With r²SCAN, we obtain for monoclinic Al₄Ga₄AsPSb₆ (space group Cm) (at p = 6 GPa) a maximum first-shell bond length around antimony of 2.600 angstrom and a change in cell volume of -8.234 %. Calculations on Al2B4As3PSb2 (space group Cm) (+3% uniaxial strain along [010]) with HSE06 yield a maximum first-shell bond length around antimony of 2.288 angstrom and an average transverse strain of -0.521 %. Calculations on monoclinic Al₅NAs₂Sb₂ (space group Cm) (at p = 0.5 GPa) with r²SCAN yield a maximum first-shell bond length around antimony of 2.653 angstrom and a change in cell volume of -0.853 %.